Crystal & Space group & Case & experimental value & Functional & Remark & Average electron effective mass [m0] \\
\hline
Nb$_{2}$CaO$_{6}$ & P4$_{2}$/mnm & -1.2% biaxial strain in the (001) plane & - & DFT-PBEsol & - & 1.15 \\
Zn$_{2}$BeMgS$_{4}$ & R3m & - & - & DFT-PBEsol & - & 0.22 \\
Zr$_{3}$Sr$_{2}$BaO$_{9}$ & Cmmm & - & - & DFT-PBE & - & 0.51 \\
TiZr$_{2}$HfO$_{8}$ & I$\bar{4}$2m & +3% uniaxial strain along [100] & - & DFT-PBE & - & 2.90 \\
Cs$_{2}$S$_{3}$ & Cmc2$_{1}$ & - & - & DFT-PBE & - & 0.65 \\
Ge4S2SeTe & Pm & - & - & DFT (LDA) & doubtful & 0.86 \\
SnGe$_{3}$Se$_{3}$Te & Pm & - & - & rev-vdW-DF2 & doubtful & 0.35 \\
orthorhombic BaCaZr$_{2}$O$_{6}$ & Imm2 & - & - & DFT-PBEsol & - & 0.93 \\
2H-MoTe$_{2}$ & P6$_{3}$/mmc & at 0.5 GPa & - & rev-vdW-DF2 & - & 0.48 \\
β-K$_{2}$CO$_{3}$ & - & +1.5% uniaxial strain along [010] & - & DFT-PBE & - & 0.60 \\
2H-GaP & - & +1.5% uniaxial strain along [1-100], other dimensions held & GaP (F-43m): electron mass = 0.25 m_e (n-type, cyclotron mass, B along [100], pulsed-field cyclotron resonance) & TASK & doubtful & 0.20 \\
GaY$_{4}$N$_{5}$ & R3m & - & - & SCAN & - & 0.23 \\
KPS$_{3}$ & C2/m & - & - & DFT-PBE & doubtful & 1.80 \\
SrPbTi2O6 & P4/mmm & - & - & DFT-r2SCAN & doubtful & 0.67 \\
AgSc$_{2}$KSe$_{4}$ & P2/m & - & - & DFT-PBE & doubtful & 0.65 \\
ferroelectric SnPS$_{3}$ & - & - & - & r²SCAN+rVV10 & - & 0.72 \\
Zr$_{3}$SrBa$_{2}$O$_{9}$ & Pmm2 & - & - & DFT-PBE & - & 0.52 \\
Ti$_{2}$La$_{2}$O$_{7}$ pyrochlore & - & +3% biaxial strain in the (001) plane, other dimensions held & - & DFT-PBE & - & 0.96 \\
NbTaY$_{2}$O$_{8}$ & C2 & +1.5% uniaxial strain along [001], other dimensions held & - & DFT-r2SCAN & - & 3.27 \\
NaLaAu4O8 & I-4 & - & - & DFT-PBEsol & - & 1.66 \\
NaSbTe2 & R-3m & +2.4% uniaxial strain along [0001] & - & GLLB-SC & - & 0.17 \\
ordered MoSe$_{1.25}$S$_{0.75}$ & Cm & -1% uniaxial strain along [010] & - & rev-vdW-DF2 & doubtful & 0.61 \\
Cs3TaNb2O9 & P4mm & - & - & DFT (LDA) & - & 0.45 \\
ordered Mg$_{0.5}$Zn$_{0.5}$Te & P3m1 & - & - & DFT-PBE & - & 0.11 \\